Simulation summary

Task: estimate the PBEsol result for tetragonal Fe2Sr2OS2Cl2 (space group I4/mmm) (uniaxial strain ε = +1% along [001]).
Answer: total magnetic moment per atom 0.88 Bohr magnetons per atom